{"formula": "BiIn2Sm", "sg": "P4/mmm", "xc": "DFT-r2SCAN", "remark": "4f moments left out", "net magnetic moment [μB/atom]": 0.00}
{"formula": "Sr6Bi3O", "sg": "Cmc21", "xc": "r2SCAN+rVV10", "net magnetic moment [μB/atom]": 0.00}
{"formula": "NdTmTe3", "sg": "Pnma", "xc": "r2SCAN+rVV10", "remark": "4f moments left out", "net magnetic moment [μB/atom]": 0.00}
{"formula": "3R-NbS2", "sg": "R3m", "xc": "rev-vdW-DF2", "net magnetic moment [μB/atom]": 0.00}
{"formula": "AsGaSc2", "sg": "Cmcm", "xc": "DFT-r2SCAN", "net magnetic moment [μB/atom]": 0.00}
{"formula": "LiNO3", "sg": "R-3c", "xc": "r2SCANh", "net magnetic moment [μB/atom]": 0.00}
{"formula": "AsAuS", "sg": "P2_1/m", "xc": "rev-vdW-DF2", "net magnetic moment [μB/atom]": 0.00}
{"formula": "Rh4GeSb3", "sg": "Pm", "xc": "DFT-r2SCAN", "net magnetic moment [μB/atom]": 0.00}